[r2SCAN meta-GGA] Fe5AlSi4 (P4/mmm): density = 6.71 g/cm³, energy above competing phases = 18 meV/atom, cohesive energy = 4.84 eV/atom, states at Fermi level = 0.19 per eV per atom